According to r²SCAN, the (101) surface of Ba2IrO4 (space group I4/mmm) (ending in half a plane of O over Ba) has a site-projected magnetic moment of the outermost Ir atoms of 0.77 μ_B.
At the r²SCAN level, the (310) surface of Sr2Ag(AsO4)2 (space group C2/m) (ending in 2 O over O) shows a site-projected magnetic moment of the outermost Ag atoms of 0.31 μ_B.
According to r²SCAN, the (011) facet of Ni$_2$RhS$_4$ (space group Imma, orthorhombic) (terminated by a half layer of Ni$_2$Rh, with 4 S beneath) has a site-projected magnetic moment of the outermost Ni atoms of 0.09 μ_B.
According to r²SCAN, the (20$\bar{1}$) facet of Sr$_2$ScIrO$_6$ (space group C2/m, monoclinic) (terminated by a half layer of Sc, with 2 O beneath) has a site-projected magnetic moment of the outermost Ir atoms of 0.73 μ_B.
According to r²SCAN, the (100) surface of SrCuV2O7 (space group Pnma) (ending in Sr over 2 O) has a site-projected magnetic moment of the outermost Cu atoms of 0.68 μ_B.
According to r²SCAN, the (001) surface of Ca4FeN4 (space group Ibca) (ending in N over 2 Ca) has a site-projected magnetic moment of the outermost Fe atoms of 1.48 μ_B.
At the r²SCAN level, the (110) facet of Sr$_3$CaFe$_4$O$_{12}$ (space group Amm2, orthorhombic) (terminated by 4 O, with Sr$_3$CaFe$_4$O$_4$ beneath) shows a site-projected magnetic moment of the outermost Fe atoms of 2.82 μ_B.
According to r²SCAN, the (110) facet of antiperovskite Fe$_3$RhN (space group Pm$\bar{3}$m, cubic) (terminated by a half layer of Fe, with FeRhN beneath) has a site-projected magnetic moment of the outermost Fe atoms of 2.89 μ_B and a site-projected magnetic moment of the outermost Rh atoms of 1.12 μ_B.
According to r²SCAN, the (110) facet of GdPtSb (space group F$\bar{4}$3m, cubic) (GdPtSb-terminated, with GdPtSb beneath) has a site-projected magnetic moment of the outermost Gd atoms of 7.05 μ_B.
At the r²SCAN level, the (0001) facet of NiAs-type CrTe (terminated by a half layer of Te, with Cr beneath) shows a site-projected magnetic moment of the outermost Cr atoms of 3.75 μ_B.
According to r²SCAN, the (001) facet of ScMnFe (space group Imma, orthorhombic) (terminated by a half layer of Mn, with Sc beneath) has a site-projected magnetic moment of the outermost Mn atoms of 4.10 μ_B and a site-projected magnetic moment of the outermost Fe atoms of 2.27 μ_B.
At the r²SCAN level, the (021) facet of BaRuO$_4$F (space group P$\bar{1}$, triclinic) (O-terminated, with O, O, O and BaRuF beneath) shows a site-projected magnetic moment of the outermost Ru atoms of 0.29 μ_B.
At the r2SCAN+U level, the (101) surface of MgV4O10·4H2O (space group P-1) (ending in OH over H) shows a site-projected magnetic moment of the outermost V atoms of 0.66 μ_B.
According to r2SCAN+U, the (001) facet of orthorhombic VPO$_4$ (space group Cmcm, orthorhombic) (terminated by a half layer of V, with O beneath) has a site-projected magnetic moment of the outermost V atoms of 1.48 μ_B.
According to r2SCAN+U, the (110) facet of BaNiF$_4$ (space group Cmc2$_1$, orthorhombic) (F-terminated, with Ni beneath) has a site-projected magnetic moment of the outermost Ni atoms of 1.67 μ_B.
At the r²SCAN level, the (011) facet of Fe$_5$CoAl$_6$ (space group P2/m, monoclinic) (terminated by a half layer of Co, with Al beneath) shows a site-projected magnetic moment of the outermost Fe atoms of 2.75 μ_B.
According to r2SCAN+rVV10, the (101) facet of AuSb$_2$F$_{12}$ (space group P$\bar{1}$, triclinic) (terminated by 2 F, with F beneath) has a site-projected magnetic moment of the outermost Au atoms of 0.61 μ_B.
At the r²SCAN level, the (100) facet of KGdPdO$_3$ (space group C2/m, monoclinic) (O-terminated, with GdO beneath) shows a site-projected magnetic moment of the outermost Gd atoms of 6.84 μ_B.
According to r²SCAN, the (20$\bar{1}$) facet of La$_3$Co$_2$Zn$_2$ (space group C2/m, monoclinic) (terminated by a half layer of La, with LaZn beneath) has a site-projected magnetic moment of the outermost Co atoms of 1.48 μ_B.
At the r²SCAN level, the (101) surface of Mn3Co (space group I4/mmm) (ending in half a plane of Mn over Mn, Mn and Co) shows a site-projected magnetic moment of the outermost Mn atoms of 3.88 μ_B.
According to r²SCAN, the (101) facet of EuPd$_2$Sb$_2$ (space group P4/nmm, tetragonal) (terminated by a half layer of Eu, with PdSb beneath) has a site-projected magnetic moment of the outermost Eu atoms of 6.88 μ_B.
According to r²SCAN, the (0001) facet of Sm$_2$Co$_5$Ga$_2$ (space group R$\bar{3}$m, rhombohedral) (terminated by a half layer of Co, with Sm beneath) (remark: 4f moments left out) has a site-projected magnetic moment of the outermost Co atoms of 2.00 μ_B.
At the r²SCAN level, the (001) facet of EuAl$_2$Ge (space group Pnma, orthorhombic) (Al-terminated, with EuGe beneath) shows a site-projected magnetic moment of the outermost Eu atoms of 6.84 μ_B.
At the r²SCAN level, the (112) facet of Sr$_2$CuWO$_6$ (space group I4/m, tetragonal) (terminated by a half layer of O, with O beneath) shows a site-projected magnetic moment of the outermost Cu atoms of 0.61 μ_B.
According to r²SCAN, the (01$\bar{1}$2) facet of MgIrF$_6$ (space group R$\bar{3}$, rhombohedral) (terminated by a half layer of F, with 2 F and MgIr beneath) has a site-projected magnetic moment of the outermost Ir atoms of 0.49 μ_B.
According to r2SCAN+U, the (10$\bar{1}$) facet of AgVP$_2$O$_7$ (space group P2$_1$/c, monoclinic) (terminated by O (out of PO), with O, P (out of PO), O, O, P, 3 O, AgV, AgV, 3 O, P, O, O and PO beneath) has a site-projected magnetic moment of the outermost V atoms of 1.52 μ_B.
At the r2SCAN+U+rVV10 level, the (10$\bar{1}$0) facet of Cs$_3$Cr$_2$Cl$_9$ (space group P6$_3$/mmc, hexagonal) (terminated by a half layer of Cs, with Cl beneath) shows a site-projected magnetic moment of the outermost Cr atoms of 2.68 μ_B.
According to r2SCAN+rVV10, the (100) facet of Ba$_2$MnS$_3$ (space group Pnma, orthorhombic) (Ba-terminated, with S (out of MnS), Ba, S, Mn (out of MnS) and S beneath) has a site-projected magnetic moment of the outermost Mn atoms of 4.06 μ_B.
At the r2SCAN+U level, the (201) surface of Ca5MnO6 (space group C2/m) (ending in half a plane of Mn over O) shows a site-projected magnetic moment of the outermost Mn atoms of 3.81 μ_B.
At the r²SCAN level, the (100) facet of Cu$_3$(AsO$_4$)$_2$ (space group P$\bar{1}$, triclinic) (terminated by a half layer of Cu, with O, O, Cu, O and As beneath) shows a site-projected magnetic moment of the outermost Cu atoms of 0.62 μ_B.
At the r²SCAN level, the (102) surface of GdBi2O4Cl (space group P4/mmm) (ending in O over O and Bi) shows a site-projected magnetic moment of the outermost Gd atoms of 6.86 μ_B.
According to r²SCAN, the (10$\bar{1}$0) facet of NbCrSi (space group P$\bar{6}$2m, hexagonal) (Nb-terminated, with Si beneath) has a site-projected magnetic moment of the outermost Nb atoms of 0.71 μ_B and a site-projected magnetic moment of the outermost Cr atoms of 2.85 μ_B.